DFT results

With HSE12s, we obtain for the rubidium lithium titanium chloride Rb2LiTiCl6 (#164) a conduction-band effective mass of 3.68 m₀.

Calculations on Hg2S4SeZn3 (#119) with DFT-LDA yield a conduction-band effective mass of 0.07 m₀.

Calculations on Al2GaInN5Sc (#20) with r2SCAN meta-GGA yield a conduction-band effective mass of 0.32 m₀.

Calculations on a nanosheet of gallium tin iodide Ga2SnI6 (#146) (number of layers: 1) with HISS yield a conduction-band effective mass of 0.67 m₀.

Calculations on the gold aluminum sulfide AuAlS2 (#13) with r2SCAN+rVV10 yield a conduction-band effective mass of 0.29 m₀.

Calculations on Al2AsIn3P4 (#5) with mTASK (remark: doubtful) yield a conduction-band effective mass of 0.38 m₀.

Calculations on Mo2Se4Te2W (#8) with r2SCAN+D3(BJ) (remark: doubtful) yield a conduction-band effective mass of 0.60 m₀.

With DFT (PBEsol), we obtain for the cesium aluminum telluride CsAlTe2 (#15) a conduction-band effective mass of 0.75 m₀.